Simulation summary

Within HSE, Ca₂Au₃Si in #166 (on the lattice of Ca2Pd3Si) (remark: without LO-TO splitting) is found to have an ω_max(Γ) of 325 cm-1.
Ga₂TeS in #186 (+0.8% biaxial strain in the (0001) plane) was studied in DSH, where its calculated band gap Eg equals 1.82 eV.